Calculated properties

Within r²SCAN molecular dynamics, the recoil ejection of Mo from the surface of (110)-oriented molybdenum with 3.6 × 10¹⁴ sulfur atoms/cm² added to its bare surface (kick along the outward normal to the Mo atom, which has 10 Mo-Mo and 1 Mo-S bonds to the surface and lies 1.68 Å below the highest atom, 0.84 nm² cell at 0 K, one trajectory after a recoil of 8.081 eV) is found to have an atomic-sphere magnetic moment of the Mo at t = 14.41 fs of 0.00 μ_B, an atomic-sphere magnetic moment of the Mo at t = 26.91 fs of 1.92 μ_B, an atomic-sphere magnetic moment of the Mo at t = 43.68 fs of 2.98 μ_B, an atomic-sphere magnetic moment of the Mo at t = 62.7 fs of 3.76 μ_B, an atomic-sphere magnetic moment of the Mo at t = 80.9 fs of 4.11 μ_B and an atomic-sphere magnetic moment of the Mo at t = 106.01 fs of 4.34 μ_B.